Calculated properties

F7Na3Sr2 [#139]
functional: r2SCAN shifted to the HSE06 gap
direct absorption edge (α = 1 μm⁻¹): 6.29 eV
calculated absorption edge offset above E_g: 0.28 eV
direct absorption edge (α = 10 μm⁻¹): 7.68 eV
optical absorption coefficient for vertical transitions at a wavelength of 589 nm: 0.00 per μm
ideal solar cell efficiency η (thickness L = 0.5 μm, direct absorption): 0.0 %

K2SiO2(OH)2·5H2O [#4]
functional: r2SCAN+rVV10 shifted to the HSE06 gap
direct absorption edge (α = 1 μm⁻¹): 7.16 eV
calculated absorption edge offset above E_g: 0.66 eV
direct absorption edge (α = 10 μm⁻¹): 8.13 eV
optical absorption coefficient for vertical transitions at a wavelength of 589 nm: 0.00 per μm
ideal solar cell efficiency η (thickness L = 0.5 μm, direct absorption): 0.0 %

AlLiO2 [#92]
functional: r2SCAN shifted to the HSE06 gap
direct absorption edge (α = 1 μm⁻¹): 7.14 eV
calculated absorption edge offset above E_g: 0.59 eV
direct absorption edge (α = 10 μm⁻¹): 7.55 eV
optical absorption coefficient for vertical transitions at a wavelength of 589 nm: 0.00 per μm
ideal solar cell efficiency η (thickness L = 0.5 μm, direct absorption): 0.0 %

Br6CdLaNa [#163]
functional: r2SCAN+rVV10 shifted to the HSE06 gap
direct absorption edge (α = 1 μm⁻¹): 4.69 eV
calculated absorption edge offset above E_g: 0.10 eV
direct absorption edge (α = 10 μm⁻¹): 5.02 eV
optical absorption coefficient for vertical transitions at a wavelength of 589 nm: 0.00 per μm
ideal solar cell efficiency η (thickness L = 0.5 μm, direct absorption): 0.0 %

DyNd3S6 [#148]
functional: r2SCAN+rVV10 shifted to the HSE06 gap
remark: 4f levels left out
direct absorption edge (α = 1 μm⁻¹): 3.60 eV
calculated absorption edge offset above E_g: 0.07 eV
direct absorption edge (α = 10 μm⁻¹): 3.84 eV
optical absorption coefficient for vertical transitions at a wavelength of 589 nm: 0.00 per μm
ideal solar cell efficiency η (thickness L = 0.5 μm, direct absorption): 0.9 %

C13H14BrNO [#4]
functional: r2SCAN+rVV10 shifted to the HSE06 gap
direct absorption edge (α = 1 μm⁻¹): 4.33 eV
calculated absorption edge offset above E_g: 0.00 eV
direct absorption edge (α = 10 μm⁻¹): 4.50 eV
optical absorption coefficient for vertical transitions at a wavelength of 589 nm: 0.00 per μm
ideal solar cell efficiency η (thickness L = 0.5 μm, direct absorption): 0.0 %

FLaO3Se [#14]
functional: r2SCAN shifted to the HSE06 gap
direct absorption edge (α = 1 μm⁻¹): 5.46 eV
calculated absorption edge offset above E_g: 0.07 eV
direct absorption edge (α = 10 μm⁻¹): 5.87 eV
optical absorption coefficient for vertical transitions at a wavelength of 589 nm: 0.00 per μm
ideal solar cell efficiency η (thickness L = 0.5 μm, direct absorption): 0.0 %

Mg2O5Te [#15]
functional: r2SCAN shifted to the HSE06 gap
direct absorption edge (α = 1 μm⁻¹): 4.78 eV
calculated absorption edge offset above E_g: 0.37 eV
direct absorption edge (α = 10 μm⁻¹): 5.44 eV
optical absorption coefficient for vertical transitions at a wavelength of 589 nm: 0.00 per μm
ideal solar cell efficiency η (thickness L = 0.5 μm, direct absorption): 0.0 %

Cs2PbF8 [C2/m]
functional: r2SCAN shifted to the HSE06 gap
direct absorption edge (α = 1 μm⁻¹): 6.98 eV
calculated absorption edge offset above E_g: 1.82 eV
direct absorption edge (α = 10 μm⁻¹): 7.24 eV
optical absorption coefficient for vertical transitions at a wavelength of 589 nm: 0.00 per μm
ideal solar cell efficiency η (thickness L = 0.5 μm, direct absorption): 0.0 %

HNaO [#11]
functional: r2SCAN+rVV10 shifted to the HSE06 gap
direct absorption edge (α = 1 μm⁻¹): 5.40 eV
calculated absorption edge offset above E_g: 0.03 eV
direct absorption edge (α = 10 μm⁻¹): 6.17 eV
optical absorption coefficient for vertical transitions at a wavelength of 589 nm: 0.00 per μm
ideal solar cell efficiency η (thickness L = 0.5 μm, direct absorption): 0.0 %

H6IrK2Li [#164]
functional: r2SCAN shifted to the HSE06 gap + SOC
direct absorption edge (α = 1 μm⁻¹): 4.77 eV
calculated absorption edge offset above E_g: 0.43 eV
direct absorption edge (α = 10 μm⁻¹): 5.90 eV
optical absorption coefficient for vertical transitions at a wavelength of 589 nm: 0.00 per μm
ideal solar cell efficiency η (thickness L = 0.5 μm, direct absorption): 0.0 %

GaNaS2 [#122]
functional: r2SCAN shifted to the HSE06 gap
direct absorption edge (α = 1 μm⁻¹): 3.90 eV
calculated absorption edge offset above E_g: 0.10 eV
direct absorption edge (α = 10 μm⁻¹): 4.71 eV
optical absorption coefficient for vertical transitions at a wavelength of 589 nm: 0.00 per μm
ideal solar cell efficiency η (thickness L = 0.5 μm, direct absorption): 0.1 %

Ba4FeGa2S6F4 [Pnma]
functional: r2SCAN shifted to the HSE06 gap
direct absorption edge (α = 1 μm⁻¹): 3.35 eV
calculated absorption edge offset above E_g: 0.00 eV
direct absorption edge (α = 10 μm⁻¹): 5.03 eV
optical absorption coefficient for vertical transitions at a wavelength of 589 nm: 0.00 per μm
ideal solar cell efficiency η (thickness L = 0.5 μm, direct absorption): 1.1 %

C6H11Cl5OZr [#2]
functional: r2SCAN+rVV10 shifted to the HSE06 gap
direct absorption edge (α = 1 μm⁻¹): 4.86 eV
calculated absorption edge offset above E_g: 0.11 eV
direct absorption edge (α = 10 μm⁻¹): 5.05 eV
optical absorption coefficient for vertical transitions at a wavelength of 589 nm: 0.00 per μm
ideal solar cell efficiency η (thickness L = 0.5 μm, direct absorption): 0.0 %

Cl5Fr4Na [#166]
functional: r2SCAN+rVV10 shifted to the HSE06 gap
direct absorption edge (α = 1 μm⁻¹): 5.61 eV
calculated absorption edge offset above E_g: 0.18 eV
direct absorption edge (α = 10 μm⁻¹): 6.44 eV
optical absorption coefficient for vertical transitions at a wavelength of 589 nm: 0.00 per μm
ideal solar cell efficiency η (thickness L = 0.5 μm, direct absorption): 0.0 %

Ba2CeO6Th [#14]
functional: r2SCAN shifted to the HSE06 gap
direct absorption edge (α = 1 μm⁻¹): 4.53 eV
calculated absorption edge offset above E_g: 0.44 eV
direct absorption edge (α = 10 μm⁻¹): 4.86 eV
optical absorption coefficient for vertical transitions at a wavelength of 589 nm: 0.00 per μm
ideal solar cell efficiency η (thickness L = 0.5 μm, direct absorption): 0.0 %

BaH7K5 [#63]
functional: r2SCAN shifted to the HSE06 gap
direct absorption edge (α = 1 μm⁻¹): 3.96 eV
calculated absorption edge offset above E_g: 0.05 eV
direct absorption edge (α = 10 μm⁻¹): 4.63 eV
optical absorption coefficient for vertical transitions at a wavelength of 589 nm: 0.00 per μm
ideal solar cell efficiency η (thickness L = 0.5 μm, direct absorption): 0.0 %

Cl6NaPoRb [#149]
functional: r2SCAN shifted to the HSE06 gap + SOC
direct absorption edge (α = 1 μm⁻¹): 3.28 eV
calculated absorption edge offset above E_g: 0.01 eV
direct absorption edge (α = 10 μm⁻¹): 3.29 eV
optical absorption coefficient for vertical transitions at a wavelength of 589 nm: 0.00 per μm
ideal solar cell efficiency η (thickness L = 0.5 μm, direct absorption): 2.4 %

N2NaPa [#166]
functional: r2SCAN shifted to the HSE06 gap + SOC
direct absorption edge (α = 1 μm⁻¹): 3.55 eV
calculated absorption edge offset above E_g: 0.36 eV
direct absorption edge (α = 10 μm⁻¹): 3.84 eV
optical absorption coefficient for vertical transitions at a wavelength of 589 nm: 0.00 per μm
ideal solar cell efficiency η (thickness L = 0.5 μm, direct absorption): 1.1 %

CsRb3Bi2O5 [Cm]
functional: r2SCAN shifted to the HSE06 gap
direct absorption edge (α = 1 μm⁻¹): 4.03 eV
calculated absorption edge offset above E_g: 0.02 eV
direct absorption edge (α = 10 μm⁻¹): 4.18 eV
optical absorption coefficient for vertical transitions at a wavelength of 589 nm: 0.00 per μm
ideal solar cell efficiency η (thickness L = 0.5 μm, direct absorption): 0.0 %

C23H40N2O5 [#1]
functional: r2SCAN+rVV10 shifted to the HSE06 gap
direct absorption edge (α = 1 μm⁻¹): 5.10 eV
calculated absorption edge offset above E_g: 0.16 eV
direct absorption edge (α = 10 μm⁻¹): 5.26 eV
optical absorption coefficient for vertical transitions at a wavelength of 589 nm: 0.00 per μm
ideal solar cell efficiency η (thickness L = 0.5 μm, direct absorption): 0.0 %

MnO8P2Zn2 [#2]
functional: r2SCAN+U shifted to the HSE06 gap
direct absorption edge (α = 1 μm⁻¹): 6.02 eV
calculated absorption edge offset above E_g: 1.70 eV
direct absorption edge (α = 10 μm⁻¹): 7.04 eV
optical absorption coefficient for vertical transitions at a wavelength of 589 nm: 0.00 per μm
ideal solar cell efficiency η (thickness L = 0.5 μm, direct absorption): 0.0 %

CsF12K2Mo3 [#166]
functional: r2SCAN+U shifted to the HSE06 gap
direct absorption edge (α = 1 μm⁻¹): 4.40 eV
calculated absorption edge offset above E_g: 0.93 eV
direct absorption edge (α = 10 μm⁻¹): 7.36 eV
optical absorption coefficient for vertical transitions at a wavelength of 589 nm: 0.00 per μm
ideal solar cell efficiency η (thickness L = 0.5 μm, direct absorption): 0.1 %

Sr3RhAmO6 [R-3c]
functional: r2SCAN shifted to the HSE06 gap
direct absorption edge (α = 1 μm⁻¹): 3.21 eV
calculated absorption edge offset above E_g: 0.02 eV
direct absorption edge (α = 10 μm⁻¹): 4.76 eV
optical absorption coefficient for vertical transitions at a wavelength of 589 nm: 0.00 per μm
ideal solar cell efficiency η (thickness L = 0.5 μm, direct absorption): 0.8 %